Calculated properties

compound & case & functional & remark & result \\
\hline
a free-standing (-101) film of 8 cation layers cut from monoclinic (P21/c) ZrO2 & with 1 HF taken up on each face per 35 Å² cell & r2SCAN+rVV10 & not checked against measurements & mean bond length in cation layer 1 (counted from the surface, mean of both faces) 2.091 Å; mean bond length in cation layer 2 (counted from the surface, mean of both faces) 2.143 Å; mean bond length in cation layer 3 (counted from the surface, mean of both faces) 2.144 Å; mean bond length in cation layer 4 (counted from the surface, mean of both faces) 2.143 Å \\
a free-standing (001) film of 2 cation layers cut from monoclinic (P21/c) Hf0.5Zr0.5O2 & Hf and Zr in alternate planes, with 2 H2O taken up on each face per 27 Å² cell & r2SCAN+rVV10 & not checked against measurements; sensitive to the arrangement of H & mean bond length in cation layer 1 (counted from the face with the higher vacuum level) 2.139 Å; mean bond length in cation layer 2 (counted from the face with the higher vacuum level) 2.135 Å \\
free-standing (010) slab of polar orthorhombic (Pca21) HfO$_{2}$ with 6 cation layers & polar c axis, -1.5% in-plane biaxial strain, unpassivated & r2SCAN+rVV10 & not checked against measurements & mean bond length in cation layer 1 (counted from the surface, mean of both faces) 2.062 Å; mean bond length in cation layer 2 (counted from the surface, mean of both faces) 2.093 Å; mean bond length in cation layer 3 (counted from the surface, mean of both faces) 2.121 Å \\